Calculated properties

When NaCl-type strontium selenide is calculated with r²SCAN, the isotropic transverse contraction ratio is 0.227, the elastic constant C12 is 15.5 GPa, the elastic constant C13 is 15.5 GPa, the elastic constant C44 is 23.1 GPa and the elastic constant C66 is 23.1 GPa.